Simulation summary

zirconium titanium silicide ZrTiSi₂ in Pmn2₁, (100) face, 5.6-Å-thick slab / GGA-PBE / surface energy: 1.81 J/m2